{"compound": "MoS2", "system": "sheet, -0.5% biaxial strain in its plane", "method": "PBEsol", "mean NN distance [Å]": 2.394, "separation of the outermost nuclei along the surface normal [Å]": 3.460, "shortest bond length from S to its first coordination sphere [Å]": 2.368, "maximum first-shell S–neighbour separation r_max [Å]": 2.482}